First-principles data

manganese palladium platinum oxide (MnPdPtO<sub>6</sub>) [P312, No. 149] was studied in B3PW91 (remark: doubtful: it includes the strain energy of another functional's geometry), where its ΔH<sub>mix</sub> relative to MnPd<sub>2</sub>O<sub>6</sub> (P-31m) and MnPt<sub>2</sub>O<sub>6</sub> (P-31m) equals -3.135 meV atom⁻¹.